DFT results

Ga₂Al₃As₅ (Cm) | r2SCAN+D4 | formation energy from the elements -0.54 eV per atom
ReGe (P2₁3) | DFT-PBEsol | formation energy from the elements 0.08 eV per atom
Sr₂Pb (Fm3̄m) | DFT-PBEsol | formation energy from the elements -0.53 eV per atom
Ba2SnGeO6 (P21) | DFT-PBEsol | formation energy from the elements -2.24 eV per atom
Hf₂TiNbN₄ (P3m1) | r2SCAN+rVV10 | formation energy from the elements -1.80 eV per atom
Ta₃Pd (Pm3̄n) | vdW-DF-C09 | formation energy from the elements -0.17 eV per atom
ScCdPd₄ (F4̄3m) | DFT-PBEsol | formation energy from the elements -0.54 eV per atom
AlGaO₂ (Cc) | RPA@r2SCAN | formation energy from the elements -2.27 eV per atom